DFT results

We ran HSE on Sn on Ga's site with added F near the interface of amorphous SiO2 on amorphous InGaZnO4 (model 2) (2.5 Å into the amorphous InGaZnO4 from interface 1) (remark: one site in one model; includes a wider rearrangement of the stack; not checked against measurements) and found that its F dissociation energy to interstitial F 7.0 Å into a-InGaZnO$_4$, E$_F$ at the VBM of a-InGaZnO$_4$ is 1.36 eV.